rhombohedral In₇P₅As₂ (R3m), ε_[0001] = -2.4%, uniaxial; GFN1-xTB (tight binding); strain-induced change in total energy 3.684 meV per atom; uniaxial normal stress (compression negative) -1.790 GPa
KNa2Cl3 (Immm); PBE0; calculated E_gap 7.1 eV
orthorhombic ordered W₀.₅Mo₀.₅S₀.₅Te₁.₅ (Imm2), (010) in-plane biaxial strain of -1%; DFT (LDA); cell volume per atom 22 Å3/atom
monoclinic Mg₃NiAs₂O₉ (C2/m); PBE+U; total magnetic moment per atom 0.0 Bohr magnetons per atom